crystal  system  functional  remark  quadrupole coupling C_Q of ²H [MHz]  field-gradient asymmetry η
amorphous InGaO_x (In/Ga = 1/2)  H atom (neighbours Ga at 1.55 Å (which has 4 O); nearest O at 2.75 and 2.82 Å; H at 2.13 Å) at an O vacancy holding two H (charge +2; as one H on metal and a hydroxyl; the missing O was bonded to 2 In and 1 Ga; nearest metals Ga at 1.9 Å, In at 2.7 Å, Ga at 3.0 Å, Ga at 3.2 Å and In at 3.4 Å)  LAK on r2SCAN geometries  such values missed their lab check, which had only other elements; a learned potential made the glass  0.078  0.04
amorphous InGaO_x (In/Ga = 1/5)  H atom (neighbours Ga at 1.71 Å (which has 4 O), Ga at 1.74 Å (4 O); nearest O at 2.27 and 2.34 Å) at an O vacancy with one H 2.9 Å away (charge -1; as H on metal; the missing O was bonded to 4 Ga; the metals nearest to the vacant site are Ga at 1.4 Å, Ga at 1.5 Å, Ga at 2.4 Å, Ga at 3.5 Å and Ga at 3.8 Å)  r²SCAN  such values missed their lab check, which had only other elements; a learned potential made the glass; metals trap two of the electrons, and in HSE06 such forms are almost never as stable as charge +1  0.047  0.88
a-InGaZnO$_4$ (low density, 5.53 g/cc)  H atom (of a hydroxyl; nearest O at 0.968 and 2.40 Å; its O has In at 2.09 Å (which has 5 O), In at 2.18 Å (5 O)) at interstitial H (charge +1; as a hydroxyl; nearest metals In at 2.5 Å, In at 2.6 Å, Ga at 2.9 Å, In at 3.2 Å and In at 3.5 Å)  LAK on r2SCAN geometries  such values missed their lab check, which had only other elements; a learned potential made the glass  0.295  0.09
amorphous In-Ga-Zn-O (In:Ga:Zn = 1:3:6)  H atom (of a hydroxyl; nearest O at 0.975 and 2.40 Å; its O has Ga at 1.93 Å (which has 4 O), Ga at 1.98 Å (4 O)) at interstitial H (charge +1; as a hydroxyl; nearest metals Ga at 2.4 Å, Ga at 2.5 Å, Zn at 2.8 Å, In at 3.4 Å and Zn at 3.5 Å)  r²SCAN  such values missed their lab check, which had only other elements; a learned potential made the glass  0.270  0.08
amorphous In-Ga-Zn-O (In:Ga:Zn = 3:1:1)  H atom (neighbours Ga at 1.66 Å (which has 4 O), In at 1.99 Å (4 O); nearest O at 2.56 and 2.69 Å) at an O vacancy holding one H (charge +1; as H on metal; the missing O was bonded to 2 In and 1 Ga; nearest metals Ga at 1.8 Å, In at 2.1 Å, In at 2.6 Å, In at 3.2 Å and In at 3.7 Å)  r²SCAN  such values missed their lab check, which had only other elements; a learned potential made the glass  0.055  0.53
amorphous Ga-Zn oxide (Ga:Zn = 2:1)  H atom (neighbours Ga at 1.57 Å (which has 3 O), Ga at 1.91 Å (4 O), Zn at 2.24 Å (3 O); nearest O at 2.47 and 2.57 Å; H at 2.18 Å) at an O vacancy holding two H (charge 0; as two H on metals; the missing O was bonded to 2 Ga and 1 Zn; nearest metals Ga at 1.7 Å, Zn at 1.8 Å, Ga at 2.1 Å, Ga at 3.0 Å and Ga at 3.3 Å)  HSE06 on r2SCAN geometries  such values missed their lab check, which had only other elements; a learned potential made the glass  0.090  0.04
amorphous In-Ga-Zn-O (In:Ga:Zn = 10:1:1)  H atom (neighbours In at 1.75 Å (which has 5 O); nearest O at 2.72 and 2.82 Å) at an O vacancy holding one H (charge -1; as H on metal; the missing O was bonded to 4 In; nearest metals In at 2.0 Å, In at 2.5 Å, In at 2.5 Å, Ga at 2.7 Å and In at 3.2 Å)  LAK on r2SCAN geometries  such values missed their lab check, which had only other elements; a learned potential made the glass; it may ionize in a larger cell; metals trap two of the electrons, and in HSE06 such forms are almost never as stable as charge +1; includes a lasting rearrangement of the glass  0.061  0.03
amorphous GaZnO_x (Ga/Zn = 5/1)  H atom (of a hydroxyl; nearest O at 0.972 and 2.17 Å; its O has Ga at 1.89 Å (which has 4 O), Ga at 1.92 Å (4 O)) at interstitial H (charge +1; as a hydroxyl; nearest metals Ga at 2.4 Å, Ga at 2.5 Å, Ga at 2.9 Å, Ga at 3.1 Å and Zn at 3.3 Å)  HSE06 on r2SCAN geometries  such values missed their lab check, which had only other elements; a learned potential made the glass  0.277  0.10
amorphous In-Ga-Zn-O (In:Ga:Zn = 1:4:1)  H atom (of a hydroxyl; nearest O at 0.999 and 1.68 Å; its O has Ga at 1.93 Å (which has 5 O), Zn at 1.99 Å (3 O), In at 2.45 Å (5 O)) at interstitial H (charge -1; as a hydroxyl; nearest metals Ga at 2.4 Å, Zn at 2.5 Å, Ga at 2.8 Å, In at 2.8 Å and Zn at 3.0 Å)  LAK on r2SCAN geometries  such values missed their lab check, which had only other elements; a learned potential made the glass; metals trap two of the electrons, and in HSE06 such forms are almost never as stable as charge +1  0.195  0.07
amorphous In-Ga-Zn oxide (In:Ga:Zn = 2:1:2)  H atom (of a hydroxyl; nearest O at 1.004 and 1.64 Å; its O has Ga at 1.96 Å (which has 5 O), In at 2.26 Å (6 O), In at 2.26 Å (6 O)) at interstitial H (charge +1; as a hydroxyl; nearest metals Ga at 2.5 Å, Ga at 2.5 Å, Zn at 2.6 Å, In at 2.7 Å and In at 2.7 Å)  HSE06 on r2SCAN geometries  such values missed their lab check, which had only other elements; a learned potential made the glass; includes a lasting rearrangement of the glass  0.184  0.04
amorphous InGaO_x (In/Ga = 2/1)  H atom (neighbours In at 1.89 Å (which has 5 O), In at 2.29 Å (5 O); nearest O at 2.45 and 2.60 Å) at interstitial H (charge -1; as H on metal; nearest metals In at 1.9 Å, In at 2.3 Å, Ga at 3.0 Å, Ga at 3.1 Å and In at 3.2 Å)  HSE06 on r2SCAN geometries  such values missed their lab check, which had only other elements; a learned potential made the glass; usually not the lowest form at this charge  0.046  0.11
amorphous GaZnO_x (Ga/Zn = 1/1)  H atom (of a hydroxyl; nearest O at 0.986 and 1.77 Å; its O has Ga at 1.86 Å (which has 4 O), Zn at 2.02 Å (4 O)) at interstitial H (charge +1; as a hydroxyl; nearest metals Ga at 2.3 Å, Ga at 2.3 Å, Zn at 2.4 Å, Ga at 2.7 Å and Zn at 3.0 Å)  r²SCAN  such values missed their lab check, which had only other elements; a learned potential made the glass; includes a lasting rearrangement of the glass  0.223  0.11